Calculated properties

trigonal Y2GeCl2 (space group P-3m1, no. 164) | r2SCAN+D3(BJ) | volume per atom 26.2 Å³/atom
La2PdSi3 (space group Fmmm) | r²SCAN | lattice parameter a 8.333 Å | cell parameter along the b axis 8.828 Å | lattice constant c 14.39 Å
trigonal Ti2Pt2SSe7 (space group P3m1, no. 156) | r2SCAN+D3(BJ) | lattice parameter a 3.624 Å | lattice constant c 22.66 Å
orthorhombic Ti3Ru intermetallic (space group Cmcm, no. 63), (010) face, 8.8 Å film | HSE12s | E_vac − EF 4.24 eV
tetragonal cesium platinum mercury bromide (Cs2PtHgBr6) (space group I4/mmm, no. 139), (100) face, 7.8 Å film | r²SCAN | IP 5.90 eV
Pt8Pd (space group I4/mmm), (110) surface, 11.7 Å film | PET-MAD-S 1.6 (machine-learned potential) | surface formation energy 1.90 J/m2
orthorhombic hafnium palladium nickel silicide (Hf3PdNiSi3) (space group Amm2, no. 38), neutral Hf vacancy (V_{Hf}) (next to 6 Hf, 4 Ni and 5 Si), 48-atom cell, from the pure elements | HSE (remark: doubtful: it includes the strain energy of another functional's geometry) | formation energy E_f 4.02 eV
tetragonal calcium indium gallium nitride (Ca2InGaN2) (space group P4mm, no. 99), Al on the Ga site (Al_{Ga}), 1 in 4 | vdW-DF-C09 | N(E) within ~0.4 eV of EF 0.115 states/eV per atom
cubic cesium potassium iridium fluoride (Cs2KIrF6) (space group Fm-3m, no. 225), (110) face, 12.8 Å film | WC (remark: doubtful: it includes the strain energy of another functional's geometry) | surface formation energy 0.31 J/m2
HfTaNbC3 (space group P3m1) | AM05 | N(E) within ~0.4 eV of EF 0.414 states/eV per atom
monoclinic titanium tin sulfide (TiSn3S8) (space group P2/m, no. 10) | r2SCAN+D3(BJ) | ΔEf -0.79 eV/atom
tetragonal yttrium iron germanide (YFe2Ge2) (space group I4/mmm, no. 139) | HSE (remark: doubtful: the cells may be in different spin or electronic states, so their differences needn't come from the stated change) | N(E) within ~0.4 eV of EF 0.320 states/eV per atom | spin polarisation in the vicinity of the Fermi level -2.03 % | largest on-site spin moment 1.400 μ_B
Ag3Te2 (space group P-421m) | GGA-PBEsol | volume per atom 25.0 Å³/atom
tetragonal cadmium mercury telluride (CdHg3Te4) (space group P-4m2, no. 115), In on the Hg site (In_{Hg}) (site 2 of 2), 1 in 12 | LDA (remark: doubtful: it includes the strain energy of another functional's geometry) | ΔE_sub 0.18 eV
YSc2Pd4Zn (space group R-3m), La substituting for Y, 1 in 4 | PET-OMAD-S (machine-learned potential) | ΔE_sub 0.39 eV
trigonal lithium lanthanum arsenide (Li3LaAs2) (space group P-3m1, no. 164), (10-10) face, 14.9 Å film | GGA-PBEsol | IP 3.92 eV
cubic Nb6MnRh intermetallic (space group Pm-3, no. 200), Ir on the Rh site (Ir_{Rh}), 1 in 4 | r²SCAN | ΔE_sub -0.74 eV
tetragonal Hf5Fe4Zn intermetallic (space group P4/mmm, no. 123), (101) face, 12.2 Å film | PET-OMat-S (machine-learned potential) | surface formation energy 2.28 J/m2
trigonal yttrium gallium iodide (YGaI) (space group P-3m1, no. 164), sheet, 1 layer | rVV10 | E_vac − EF 4.27 eV
orthorhombic cesium potassium antimonide (CsKSb3) (space group Fmmm, no. 69), neutral Sb interstitial (Sb_{i}), 30-atom cell, from the pure elements | GGA-PBEsol | formation energy E_f 0.81 eV
orthorhombic Fr2NiHF3 (space group Fmm2, no. 42) | HSE | mean F NN distance 1.856 Å
rhombohedral yttrium scandium arsenide (Y5Sc3As8) (space group R-3m, no. 166), neutral Y-on-Sc antisite (Y_{Sc}), 32-atom cell, from the pure elements | r²SCAN | formation energy E_f -0.46 eV
Sc2Ge (space group P4/nmm), (101) surface, 10.6 Å film | HSE03 | calculated band gap 0.00 eV
rhombohedral francium potassium chloride (FrKCl2) (space group R-3m, no. 166), Ba on the K site (Ba_{K}), 1 in 7 | r²SCAN | lattice parameter a 4.732 Å | lattice constant c 23.65 Å | average of the 6 shortest interatomic distances from the doping site 3.193 Å | volumetric strain based on volume per atom 0.877 %
trigonal Eu2O2S(11-20) surface (space group P-3m1, no. 164), 7.7 Å film | GGA-PBEsol | mean nearest-neighbour distance 2.336 Å | film thickness (nucleus to nucleus) 5.922 Å | smallest interatomic separation 2.190 Å
Cd5Zn5S8Se2 (space group Cm), neutral Zn vacancy (site 5 of 5), 40-atom cell, from the pure elements | HSE (remark: doubtful: it includes the strain energy of another functional's geometry) | formation energy E_f 5.09 eV
Ga2Te3Se2 (space group C2/m) | r2SCAN+D4 | ΔEf -0.35 eV/atom
tetragonal tungsten molybdenum germanide (WMoGe4) (space group P4/mmm, no. 123) | r²SCAN | N(E) within ~0.2 eV of EF 0.195 states/eV per atom
Zr2InAl (space group P4/mmm), (110) surface, 8.6 Å film | PET-OMAD-S (machine-learned potential) | surface formation energy 1.51 J/m2
SnTaO3 (space group C2) | GGA-PBEsol | ΔEf -2.25 eV/atom
orthorhombic strontium tin oxide (SrSnO3) (space group Imma, no. 74), Ba on the Sr site (Ba_{Sr}), 1 in 6 | HSE | calculated largest gap near EF 3.291 eV | calculated energy separation between the highest filled and lowest empty states 3.291 eV; vs observed: undoped SrSnO3 (orthorhombic, Pnma): optical gap 3.88 eV (powder, UV-Vis reflectance)
orthorhombic La3Zn2Ga intermetallic (space group Cmmm, no. 65), (100) face, 5.2 Å film | r2SCAN+D3(BJ) | E_vac − EF 2.67 eV